First-principles data

Pd₁₀ZnHg (No. 12) was studied in MACE-MPA-0 (machine-learned potential), where its lowest zone-center optical phonon frequency (negative if imaginary) equals 74.12 cm⁻¹.
Cs2SnCl2I2 (I4/mmm) was studied in GGA-PBEsol (remark: without LO-TO splitting), where its highest phonon wavenumber at q = 0 (without LO–TO splitting) equals 111 cm⁻¹.
Within HSE, BaPbNb₂O₆ (No. 225) (at 7.5 GPa) is found to have an atomic volume of 12.9 Å^3/atom.
GaAlB₂Sb₄ (No. 8) was studied in rSCAN (remark: doubtful: it includes the strain energy of another functional's geometry), where its heat of formation equals 0.16 eV per atom.